Within MS-B86bl, NaVCoP$_2$ (space group I-4m2) (remark: doubtful: it includes the strain energy of another functional's geometry) is found to have a formation energy per atom of -0.47 eV/atom.